Compound & Space group & Functional & Debye temperature Θ$_{D}$ from the average sound velocity [K] \\
\hline
LiSr$_{2}$NS & P4/mmm & DFT (PBEsol) & 395.2 \\